Calculated properties

Calculations on orthorhombic AuNaO in No. 67 with HSE06 hybrid DFT yield a calculated smallest direct gap of 3.129 eV.
With GW (G0W0@PBE), we obtain for monoclinic ordered W0.5Mo0.5O2 in No. 8 a calculated smallest direct gap of 2.195 eV.